Compound & Symmetry & System & Theory & Result \\
\hline
AlB$_4$As$_5$ & R3m, #160 & - & LDA & density of states within about 0.2 eV of the Fermi energy 0.053 states/eV per atom \\
TiCu2Al & Fm-3m & +1.6% biaxial strain in the (001) plane, other dimensions held & r2SCAN & density of states within about 0.2 eV of the Fermi energy 0.411 states/eV per atom; Fermi-surface average of v$_F$ 5.177 10⁵ m/s; strain energy E$_s$ 6.386 meV per atom; average of the two in-plane principal stresses (tension taken as positive) 4.667 GPa \\
Mg$_5$Y & P4/mmm, #123 & - & PBEsol & density of states within about 0.2 eV of the Fermi energy 0.610 states/eV per atom; direction-averaged Drude plasma frequency 4.804 eV; ħω_p,ab 5.213 eV; intraband plasma energy for polarisation parallel to the c axis 3.858 eV; orientation-averaged ρλ product 13.13 10⁻¹⁶ Ω m²; product of resistivity and electron mean free path in the ab plane 11.37 10⁻¹⁶ Ω m² \\
Mo$_4$C$_2$SiGe & P$\bar{6}$m2, #187 & - & PBEsol & density of states within about 0.2 eV of the Fermi energy 0.559 states/eV per atom; Voigt–Reuss–Hill shear modulus 91.69 GPa; VRH Young's modulus 243.4 GPa; elastic tensor component C$_{11}$ 328.9 GPa; elastic tensor component C$_{12}$ 155.8 GPa; elastic tensor component C$_{13}$ 201.3 GPa \\